Calculated properties

Within DFT (r2SCAN), tetragonal VCo2Pt in P4/mmm, tetragonal (remark: doubtful) is found to have an incompressibility of 196 GPa.
Within DFT (LDA), rhombohedral BaTl2Se2O8 in R-3m, rhombohedral is found to have a computed electronic band gap of 3.78 eV.
Within HSE06+D3(BJ), hexagonal Te2Se in P63mc, hexagonal (initial space group P63mc) is found to have a computed minimum direct band gap of 0.868 eV.
Within DFT (PBEsol), chalcopyrite MgSiP2 in I-42d, tetragonal (under uniaxial strain of +1% in the [100] direction) is found to have a hole eff. mass (directional harmonic avg.) of 0.337 m₀, a median energy of optical transitions of 4.367 eV, a strain energy Es of 0.444 meV per atom and a uniaxial stress (tension positive) of 0.704 GPa.
tetragonal NbF4 in I4/mmm, tetragonal was studied in rVV10, where its second-order elastic constant C33 equals 37.20 GPa, its second-order elastic constant C44 equals 19.15 GPa and its Hill-averaged Poisson ratio equals 0.205.
Within DFT (r2SCAN), NaCu2VS4 in P-42m (-1.2% uniaxial strain along [110]) (remark: doubtful) is found to have a hole eff. mass (directional harmonic avg.) of 0.823 m₀.
InSiS3 in P-31m (+1% uniaxial strain along [1-100]) was studied in DD-r2SCANH, where its computed electronic band gap equals 2.59 eV.
hexagonal CaZnPH in P63mc, hexagonal was studied in DFT (PBEsol), where its mean atomic volume equals 16.2 Å3/atom.